Within HSE06 ΔSCF on r²SCAN geometries, a Zn atom (neighbours O at 1.84, 1.87 and 1.92 Å; nearest metal Zn at 2.98 Å; 2.12 Å from the defect) at an O vacancy (charge +2; the missing O was bonded to 4 Zn; nearest metals Zn at 1.9 Å, Zn at 2.1 Å, Zn at 2.4 Å, Zn at 3.0 Å and Zn at 3.3 Å) in amorphous oxide of Ga and Zn in the atomic ratio 1:2 (remark: not checked against measurements; a learned potential made the glass; without the cell's charged background, about 0.2 eV higher per unit of positive charge) is found to have a Zn 2p XPS binding energy shift vs. the mean over Zn atoms in the defect-free film of 0.90 eV.
The band of the twist of NH2 bonded to Al and Hf (mixed with the wag of NH2 bonded to Al and Hf; one mode per cell) at the reacting site before the step N-H* + N-Hf(NH2)3* → (N)2Hf(NH2)2* + NH3 (earlier: HfCl4 binds at N-H and loses Cl as HCl, then NH3 replaces the grafted group's Cl with NH2, releasing HCl (three times)) on AlN(10-10) fully covered with Al–NH2 and N–H groups (one adsorbate per top-layer Al or N) (cell covering 0.9 square nanometres) was studied in rev-vdW-DF2, where its ω_harm equals 808 1/cm.
the gas-phase insertion TiCpCl3 + SiF2 → Ti(SiClF2)CpCl2 was studied in ωB97M-V//ωB97X-D3(BJ), where its κ_Eckart (highest TS, 100 °C) equals 1, its κ_Eckart (highest TS, 200 °C) equals 1, its κ_Eckart (highest TS, 300 °C) equals 1 and its κ_Eckart (highest TS, 400 °C) equals 1.
substitutional bismuth on an ruthenium site in a-Ru70Ta30 (mean of the per-site values) was studied in r2SCAN (remark: a learned potential made the glass), where its net Bader charge of Bi equals 0.04 e, its volume of the Bader basin of Bi equals 19.1 Å³, its m_Bi equals 0 μ_B and its separation of the bismuth atom from its closest neighbor equals 2.64 Å.